Formula, Space group, System, Functional, Remark, Effective activation energy for Hf interstitial-mediated diffusion in the basal plane at 300 °C (formation + migration) [eV]
tetragonal HfAl3, I4/mmm, "0.2 at% Al above stoichiometry, D0_22 (tI8) polymorph", RPBE + dilute-defect thermodynamics, the same calculation in r2SCAN missed its lab check on diffusion in compounds; a lower path may exist, 4.74